First-principles data

Ni2Fe (#189), neutral Fe vacancy (site 1 of 2), 27-atom host supercell, Fe-rich regime by HSE06 (remark: doubtful: it includes the strain energy of another functional's geometry) → ΔEf 0.83 eV
Zn8Ni4Y (#12), neutral interstitial C atom, 26-atom supercell, elemental reference states by r²SCAN → ΔEf 2.10 eV
IrFeHf2 (#123), neutral antisite Fe on the Ir sublattice, 32-atom supercell, elemental reference states by MS-PBEl (remark: doubtful: it includes the strain energy of another functional's geometry) → ΔEf 1.27 eV
BiCu2AgF8 (#97), neutral Ag self-interstitial, 24-atom supercell, elemental reference states by SCAN+rVV10 (remark: doubtful: it includes the strain energy of another functional's geometry) → ΔEf 1.67 eV
Al5FeSc (#123), neutral Al vacancy (11-fold site), 28-atom supercell, elemental reference states by r²SCAN → ΔEf 2.60 eV
Al4Cu5Ni (#8), neutral antisite Al on the Cu sublattice (next to 6 Al, 4 Cu and 2 Ni), 30-atom supercell, elemental reference states by PET-OMAD-S (machine-learned potential) → ΔEf 0.19 eV
TiW2Si2C5 (#160), neutral antisite W on the Si sublattice (site 1 of 2), 40-atom supercell, elemental reference states by PET-MAD-S 1.6 (machine-learned potential) → ΔEf 1.66 eV
SnPtSc2 (#11), neutral antisite Pt on the Sn sublattice, 32-atom supercell, elemental reference states by HSE06 (remark: doubtful: it includes the strain energy of another functional's geometry) → ΔEf -0.48 eV